Calculated properties

| Compound | Space group | Case | Theory | Result |
|---|---|---|---|---|
| Ba2Sb | I4/mmm | - | r2SCAN+rVV10 | elastic tensor component C11 47.1 GPa; elastic tensor component C12 8.7 GPa; elastic tensor component C13 16.2 GPa; elastic tensor component C33 69.1 GPa; elastic tensor component C44 12.7 GPa; elastic tensor component C66 19.9 GPa |
| Ba4CaAl5Sn | P-6m2 | 119Sn Mössbauer spectrum | DFT-r2SCAN | Sn IS vs. CaSnO3 or SnO2 1.89 mm/s; Sn quadrupole splitting 0.31 mm/s; Vzz(Sn) -3.77 ×10²¹ V/m²; ηQ(Sn) 0.00 |